First-principles data

Within PBEsol, diffusion of the pair of substitutional Si and a vacancy on Al sites along the coincidence interface of Al3Sc(111) with Ti-terminated TiN(111) (1:4 lattice match, 0° rotation, strains of -3.4% and -3.4% in TiN) (remark: the same calculation in r2SCAN missed its lab check; an idealized interface) is found to have a segregation energy relative to the same defect in bulk Al3Sc (negative = favourable) of -0.25 eV.
Within PBEsol, diffusion of the interstitial B along the Σ11 (113)[1-10] symmetric tilt grain boundary in L12 Al3Sc (remark: not checked against measurements) is found to have a segregation energy relative to the same defect in bulk Al3Sc (negative = favourable) of -1.48 eV.